We ran PBEsol on Ag2MgSiSe4 (#121) and found that its shear modulus (Hill average) is 14.78 GPa, its Young's modulus (Hill average) is 40.79 GPa, its elastic constant C11 is 69.45 GPa and its elastic constant C12 is 51.39 GPa. When HfBaSe3 (#63) is calculated with MACE-MPA-0 (machine-learned potential), the shear modulus (Hill average) is 21.28 GPa, the Young's modulus (Hill average) is 54.32 GPa, the Poisson's ratio (Hill average) is 0.276, the longitudinal speed of sound in a polycrystal is 3.357 km/s, the transverse speed of sound in a polycrystal is 1.867 km/s and the elastic Debye temperature is 199.1 K. We ran MACE-MPA-0+D3(BJ) (machine-learned potential) on MgCd2HgTe4 (I-4) and found that its shear modulus (Hill average) is 11.58 GPa, its Young's modulus (Hill average) is 31.61 GPa, its elastic constant C11 is 47.39 GPa, its elastic constant C12 is 35.24 GPa, its elastic constant C13 is 34.82 GPa and its elastic constant C33 is 46.42 GPa. When SnCaBaP2 (#36) is calculated with MACE-MPA-0 (machine-learned potential), the shear modulus (Hill average) is 19.67 GPa, the Young's modulus (Hill average) is 51.04 GPa, the highest zone-centre vibration of the computed cell is 248.6 cm⁻¹, the Poisson's ratio (Hill average) is 0.297, the longitudinal speed of sound in a polycrystal is 4.054 km/s and the transverse speed of sound in a polycrystal is 2.178 km/s. We ran PET-OMat-S (machine-learned potential) on RuP (C2/m) and found that its shear modulus (Hill average) is 36.45 GPa, its Young's modulus (Hill average) is 103.2 GPa, its Poisson's ratio (Hill average) is 0.415, its longitudinal speed of sound in a polycrystal is 5.644 km/s, its transverse speed of sound in a polycrystal is 2.147 km/s and its elastic Debye temperature is 301.8 K. When SnIn2PdPt2Y3 (#38) is calculated with PET-OMat-S (machine-learned potential), the shear modulus (Hill average) is 44.14 GPa, the Young's modulus (Hill average) is 114.4 GPa, the Poisson's ratio (Hill average) is 0.296, the longitudinal speed of sound in a polycrystal is 4.039 km/s, the transverse speed of sound in a polycrystal is 2.172 km/s and the elastic Debye temperature is 258.0 K. When Sn3Rh2RuU3 (#174) is calculated with PET-OMat-S (machine-learned potential), the shear modulus (Hill average) is 35.87 GPa, the Young's modulus (Hill average) is 98.14 GPa, the highest zone-centre vibration of the computed cell is 209.6 cm⁻¹, the energy of mixing from URuSn and URhSn in the P31m structure is -8.866 meV/atom, the Poisson's ratio (Hill average) is 0.368 and the longitudinal speed of sound in a polycrystal is 3.769 km/s. When CaOBr (#12) is calculated with MACE-MPA-0+D3(BJ) (machine-learned potential), the shear modulus (Hill average) is 11.03 GPa, the Young's modulus (Hill average) is 28.07 GPa and the Poisson's ratio (Hill average) is 0.273.